Si2N2O [Cmc21], N on O's site next to interstitial H, charge +1, spin 1/2, about Cs symmetry, nucleus: N with 3 Si at 1.70 to 1.74 Å, 2.7 Å from the atom with the most spin, mean of 2 alike by HSE06 -> isotropic part of the nitrogen-14 hyperfine tensor 8.25 MHz, nitrogen-14 anisotropic hyperfine parameter (A∥ − a)/2 6.84 MHz, C_Q(¹⁴N) -1.39 MHz, EFG asymmetry parameter η 0.08, integrated spin magnetization in the atom's Voronoi volume 0.123 electrons, local s-channel spin population (PAW-sphere projection) 0.005 electrons
beta-N4Si3 [No. 176], V_N, charge -2, spin 1/2, on the N site with 3 Si at a mean 1.74 Å, about Cs symmetry, nucleus: N with 3 Si at 1.70 to 1.83 Å, 1.83 Å from the atom with the most spin by r2SCAN on HSE06 geometries (remark: in a test radical the isotropic part was over 25% off the all-electron value) -> isotropic part of the nitrogen-14 hyperfine tensor 46.3 MHz, nitrogen-14 anisotropic hyperfine parameter (A∥ − a)/2 2.32 MHz
wurtzite GaN, Ge_N, charge 0, spin 1/2, about C1 symmetry, nucleus: N with 4 Ga at 1.93 to 1.97 Å, 3.27 Å from the atom with the most spin by DD-PBE0 on HSE06 geometries -> isotropic part of the nitrogen-14 hyperfine tensor 11.9 MHz, nitrogen-14 anisotropic hyperfine parameter (A∥ − a)/2 3.75 MHz, C_Q(¹⁴N) 0.38 MHz, integrated spin magnetization in the atom's Voronoi volume 0.072 electrons
hexagonal BN, V_N–V_B, at the measured lattice, charge -1, spin 1/2, about C2v symmetry, nucleus: N with 2 B at 1.39 to 1.40 Å, with the most spin, mean of 2 alike by HSE06 -> isotropic part of the nitrogen-14 hyperfine tensor 111 MHz, nitrogen-14 anisotropic hyperfine parameter (A∥ − a)/2 22.1 MHz, integrated spin magnetization in the atom's Voronoi volume 0.447 electrons, local s-channel spin population (PAW-sphere projection) 0.043 electrons, p-projected spin magnetization within the atom's PAW sphere 0.316 electrons
wurtzite AlN [P63mc], B on Al's site next to a vacancy of Al, charge 0, spin 3/2, about C1 symmetry, nucleus: N with 3 Al at 1.85 Å, 3.42 Å from the atom with the most spin by r2SCAN on HSE06 geometries (remark: in a test radical the isotropic part was over 25% off the all-electron value) -> isotropic part of the nitrogen-14 hyperfine tensor 13.4 MHz, nitrogen-14 anisotropic hyperfine parameter (A∥ − a)/2 7.48 MHz